First-principles data

Formula; Space group; Theory; Result
AgHfGe2O7; C2; r²SCAN shifted to the HSE06 gap; "n(589 nm) at 28° from c 2.18; refractive index along the b axis at 589 nm 2.76; refractive index for 589 nm light polarised at an angle of 42° to the a-axis 2.78"
Cd3Nd2Ba4Se10; No. 36; r²SCAN+rVV10 shifted to the HSE06 gap; "n_a(589 nm) 2.72; refractive index along the b axis at 589 nm 2.66; refractive index n_c at 589 nm 2.69"
CsMnSn3O8; P1; r²SCAN+U shifted to the HSE06 gap; "refractive index at 589 nm for light polarized at 37° to b 1.95; n(589 nm) at 36° from c 1.99; refractive index for 589 nm light polarised at an angle of 29° to the a-axis 2.09"
Ag2PoI4; No. 87; r²SCAN+rVV10 shifted to the HSE06 gap; "index of refraction at 589 nm for light polarized perpendicular to the c-axis 3.08; refractive index n_c at 589 nm 2.30"
C9H4N2O4Pb; P21/c; r²SCAN+rVV10 shifted to the HSE06 gap; "refractive index at 589 nm normal to the ab plane 1.76; n_a(589 nm) 2.10; refractive index along the b axis at 589 nm 2.23"
PtLa2BaO5; No. 127; r²SCAN shifted to the HSE06 gap; "index of refraction at 589 nm for light polarized perpendicular to the c-axis 2.28; refractive index n_c at 589 nm 2.32"
DyPm2Li3Se6; No. 12; r²SCAN shifted to the HSE06 gap; "refractive index at 589 nm normal to the ab plane 2.58; n_a(589 nm) 2.73; refractive index along the b axis at 589 nm 2.73"
LaTaO6Te; No. 2; r²SCAN shifted to the HSE06 gap; "n(589 nm) at 33° from c 2.08; refractive index for 589 nm light polarised at an angle of 15° to the a-axis 2.10; refractive index at 589 nm for light polarized at 7° to b 2.14"
RbICl4; No. 140; r²SCAN+rVV10 shifted to the HSE06 gap; "index of refraction at 589 nm for light polarized perpendicular to the c-axis 1.95; refractive index n_c at 589 nm 2.25"
CaSn2GeTe4; P2/m; r²SCAN+rVV10 shifted to the HSE06 gap; "refractive index for 589 nm light polarised at an angle of 28° to the a-axis 4.49; n(589 nm) at 48° from c 5.13; refractive index along the b axis at 589 nm 5.30"
InSc2Na3Se6; No. 12; r²SCAN shifted to the HSE06 gap; "refractive index at 589 nm normal to the ab plane 2.57; refractive index along the b axis at 589 nm 2.99; n_a(589 nm) 2.99"
Na8As2Po; Immm; r²SCAN+rVV10 shifted to the HSE06 gap; "n_a(589 nm) 2.94; refractive index along the b axis at 589 nm 3.05; refractive index n_c at 589 nm 3.04"